DFT results

[HSE06] ZnO (R3m), +1.5% uniaxial strain along [0001]: theoretical E_g^dir = 2.410 eV [lab value: unstrained ZnO (P63mc): band gap 3.2 eV (bulk)]